DFT results

Crystal, Symmetry, Case, Method, Remark, Top optical phonon [cm-1]
PbZn3Se4, "P-43m, no. 215", on the lattice of PbZn3S4, HSE, without LO-TO splitting, 247
Ti2MoPd, "Fm-3m, no. 225", -, GGA-PBEsol, without LO-TO splitting, 261
AgCuGa2O4, "P-6m2, no. 187", -1.2% biaxial strain in the (0001) plane, PET-OMat-S (machine-learned potential), without LO-TO splitting, 702
Sn4Si3C, "P3m1, no. 156", +1.5% biaxial strain in the (0001) plane, MACE-MPA-0 (machine-learned potential), without LO-TO splitting, 449
Ta3In, "P4/mmm, no. 123", +2.4% biaxial strain in the (100) plane, r²SCAN, without LO-TO splitting, 177
TiAuSi2, "P4/mmm, no. 123", -, GGA-PBEsol, without LO-TO splitting, 305
Cs2NaIrCl6, "Fm-3m, no. 225", "+1.6% uniaxial strain along [110], other dimensions held", r2SCAN+D3(BJ), without LO-TO splitting, 329
Nb8Ag, "I4/mmm, no. 139", -1% biaxial strain in the (001) plane, GGA-PBEsol, without LO-TO splitting, 232
ordered Hf0.5Zr0.5As0.5P0.5, "P6_3mc, no. 186", -, GGA-PBEsol, without LO-TO splitting, 389
ZrMo2SiC4, "P3m1, no. 156", +0.5% biaxial strain in the (10-10) plane, PET-OMat-S (machine-learned potential), without LO-TO splitting, 728
BiGaO2S, "P4mm, no. 99", -, r2SCAN+D3(BJ), without LO-TO splitting, 529
Mg2GaSn, "I4/mmm, no. 139", -, DFT-LDA, without LO-TO splitting, 228
Pd2CuSn4, "R-3m, no. 166", +5.4% shear strain between [0001] and [1-100], r²SCAN, without LO-TO splitting, 213
MgAcGeBr, R-3m, -, vdW-DF2, without LO-TO splitting, 251
ordered Ge0.25Sn0.625Si0.125, "Cmm2, no. 35", -, DFT-LDA, without LO-TO splitting, 348
CaHgIn2F10, "P-1, no. 2", -, SevenNet-0 (machine-learned potential), without LO-TO splitting, 520
Sc2GeSb2Te7, "P-3m1, no. 164", "+2% biaxial strain in the (0001) plane, other dimensions held", r2SCAN+rVV10, without LO-TO splitting, 229
La2Ni2Al, "Immm, no. 71", -, GGA-PBEsol, without LO-TO splitting, 276
LaHI2, "R3m, no. 160", -, PBEsol+D3, without LO-TO splitting, 950
MgPt2Al, "P4/mmm, no. 123", -, HSE, without LO-TO splitting, 360
LuCuSi, "P6_3mc, no. 186", "+3% biaxial strain in the (0001) plane, other dimensions held", GGA-PBEsol, without LO-TO splitting, 287
LaCoSi2, "Cmcm, no. 63", -, SevenNet-0 (machine-learned potential), without LO-TO splitting, 364
MgLaPtGe2, "I-4m2, no. 119", -, GGA-PBEsol, without LO-TO splitting, 301
LuScB2O6, "R-3, no. 148", -0.5% uniaxial strain along [0001], r²SCAN, without LO-TO splitting, 1242
Sc4TiVPt6, "C2/m, no. 12", -, r²SCAN, without LO-TO splitting, 291
WMo2Pt, Ama2, -, PET-MAD-S 1.6 (machine-learned potential), without LO-TO splitting, 225
K2GeCl6, "I4/m, no. 87", -, GGA-PBEsol, without LO-TO splitting, 306
SbAsN6, R3, -, r²SCAN, without LO-TO splitting, 892
ScCuSe2, R-3m, -, r²SCAN, without LO-TO splitting, 326
VTiCN, "R-3m, no. 166", -, GGA-PBEsol, without LO-TO splitting, 710
SrMoF6, I4/m, +1% uniaxial strain along [110], r²SCAN, "doubtful: the run may have ended in a false, metastable or unconverged electronic or spin state; without LO-TO splitting", 635
FrRb2TaO4, "I-42m, no. 121", -2% biaxial strain in the (001) plane, r2SCAN+D3(BJ)-ATM, without LO-TO splitting, 839